According to ωB97X-D3(BJ), a ligand-transfer intermediate in the gas-phase reaction TiI₄ + BH₃ → TiHI₃ + BH₂I (singlet, both breaking and forming bonds present) has a length of the Ti–I bond that is cleaved in the reaction of 2.79 Å, a Mayer bond order of the reaction's scissile Ti–I bond of 0.59, a length of the B–H bond that is cleaved in the reaction of 1.25 Å, a Mayer bond order of the reaction's scissile B–H bond of 0.69, a d(Ti–H) for the bond formed by the reaction of 1.95 Å and a Ti-H MBO (bond formed on reaction) of 0.26. According to ωB97X-D3(BJ), the pre-reactive complex of the abstraction TiI₄ + SiCl₃ → TiI₃ + SiCl₃I in the gas phase (2S+1 = 2) has a length of the Ti–I bond that is cleaved in the reaction of 2.51 Å, a Mayer bond order of the reaction's scissile Ti–I bond of 1.26, a d(Si–I) for the bond formed by the reaction of 3.22 Å and a Si-I MBO (bond formed on reaction) of 0.14. According to ωB97X-D3(BJ), gaseous TiI (name: titanium monoiodide) has a Ti–I interatomic distance of 2.602 Å. At the ωB97X-D3(BJ) level, the transition state of the gas-phase silylation TiI4 + SiH2Cl2 → Ti(SiHCl2)I3 + HI (singlet path) shows a Ti···I separation in the bond undergoing cleavage of 2.93 Å, a Mayer bond order (MBO) of the Ti–I bond being broken of 0.52, a H···Si separation in the bond undergoing cleavage of 2.25 Å, a Mayer bond order (MBO) of the H–Si bond being broken of 0.05, a r_Ti–Si (forming bond) of 2.59 Å and a forming-bond Ti-Si Mayer BO of 0.82. According to ωB97X-D3(BJ), the transition state of the gas-phase abstraction TiI4 + H → TiI3 + HI (doublet path) has a Ti···I separation in the bond undergoing cleavage of 2.49 Å, a Mayer bond order (MBO) of the Ti–I bond being broken of 1.33, a r_H–I (forming bond) of 3.29 Å and a forming-bond H-I Mayer BO of 0.00. According to ωB97X-D3(BJ), the gas-phase abstraction TiI4 + SiH3 → TiI3 + SiH3I has a R_Ti–I (reacting bond in reactant 1) of 2.49 Å, a Ti–I Mayer bond order in the first reactant (reacting bond) of 1.33 and a Hirshfeld partial charge on the Ti atom of the first reactant of 0.17 e. According to ωB97X-D3(BJ), a reaction intermediate along the gas-phase insertion pathway from TiI₄ and SiH₂ to Ti(SiH₂I)I₃ (singlet, both breaking and forming bonds present) has a length of the Ti–I bond that is cleaved in the reaction of 2.78 Å, a Mayer bond order of the reaction's scissile Ti–I bond of 0.62, a d(Ti–Si) for the bond formed by the reaction of 2.66 Å, a Ti-Si MBO (bond formed on reaction) of 0.57, a d(Si–I) for the bond formed by the reaction of 2.55 Å and a Si-I MBO (bond formed on reaction) of 0.85. According to ωB97X-D3(BJ), the transition state of the gas-phase ligand exchange TiI4 + SiH3N(CH3)2 → Ti(N(CH3)2)I3 + SiH3I (on the singlet surface) has a Ti···I separation in the bond undergoing cleavage of 2.75 Å, a Mayer bond order (MBO) of the Ti–I bond being broken of 0.70, a Si···N separation in the bond undergoing cleavage of 2.04 Å, a Mayer bond order (MBO) of the Si–N bond being broken of 0.56, a r_Ti–N (forming bond) of 2.06 Å and a forming-bond Ti-N Mayer BO of 0.68. According to ωB97X-D3(BJ), the transition state of the gas-phase ligand exchange TiI4 + Al(N(CH3)2)3 → Ti(N(CH3)2)I3 + Al(N(CH3)2)2I (on the singlet surface) has a Ti···I separation in the bond undergoing cleavage of 2.51 Å, a Mayer bond order (MBO) of the Ti–I bond being broken of 1.18, an Al···N separation in the bond undergoing cleavage of 1.80 Å, a Mayer bond order (MBO) of the Al–N bond being broken of 1.06, a r_Ti–N (forming bond) of 3.63 Å and a forming-bond Ti-N Mayer BO of 0.05. According to ωB97X-D3(BJ), the gas-phase silylation TS for TiI₄ + Si₂Cl₆ → Ti(SiCl₃)I₃ + SiCl₃I (on the singlet surface) has a Ti···I separation in the bond undergoing cleavage of 2.75 Å, a Mayer bond order (MBO) of the Ti–I bond being broken of 0.69, a breaking Si-Si bond distance of 2.73 Å, a Mayer bond order of the breaking Si-Si bond of 0.46, a r_Ti–Si (forming bond) of 2.81 Å and a forming-bond Ti-Si Mayer BO of 0.39. At the ωB97X-D3(BJ) level, the transition state of the gas-phase protolysis TiI4 + (CH3)2NNH2 → Ti(CH3N(CH3)NH)I3 + HI (singlet path) shows a Ti···I separation in the bond undergoing cleavage of 4.08 Å, a Mayer bond order (MBO) of the Ti–I bond being broken of 0.10, a H···N separation in the bond undergoing cleavage of 1.10 Å, a Mayer bond order (MBO) of the H–N bond being broken of 0.66, a r_Ti–N (forming bond) of 2.03 Å and a forming-bond Ti-N Mayer BO of 1.13. According to ωB97X-D3(BJ), the gas-phase abstraction TiI4 + H → TiI3 + HI has a R_Ti–I (reacting bond in reactant 1) of 2.49 Å, a Ti–I Mayer bond order in the first reactant (reacting bond) of 1.33 and a Hirshfeld partial charge on the Ti atom of the first reactant of 0.17 e. According to ωB97X-D3(BJ), a ligand-transfer intermediate in the gas-phase reaction TiI₄ + Al(CH₃)₂Cl → TiClI₃ + Al(CH₃)₂I (singlet, both breaking and forming bonds present) has a length of the Ti–I bond that is cleaved in the reaction of 2.71 Å, a Mayer bond order of the reaction's scissile Ti–I bond of 0.82, a length of the Al–Cl bond that is cleaved in the reaction of 2.27 Å, a Mayer bond order of the reaction's scissile Al–Cl bond of 0.64, a d(Ti–Cl) for the bond formed by the reaction of 2.48 Å and a Ti-Cl MBO (bond formed on reaction) of 0.61.